Crystal, Symmetry, Theory, Spin-spiral stabilization energy relative to the most stable collinear configuration [meV per magnetic atom]
Al2Cr2Cu5FeO10, "C2/m, No. 12", r2SCAN+U, 0.5